CaFeP (P4/nmm) by r2SCAN+rVV10 -> ε1 at 633 nm 8.8, optical dielectric constant (imaginary part, 633 nm) 15
Hf₂RuIr (#63) by r2SCAN -> ε1 at 633 nm 5.0, optical dielectric constant (imaginary part, 633 nm) 21